DFT results

At the DFT-r2SCAN level, orthorhombic Ca₄MgTeS₄ (space group Immm) shows a mean distance from Te to its 6 nearest neighbours of 2.983 Å.

According to DFT-r2SCAN, monoclinic Ca₆SeTe₂S₃ (space group C2) has a mean distance from Te to its 6 nearest neighbours of 3.090 Å and a mean distance from S to its 6 nearest neighbours of 2.935 Å.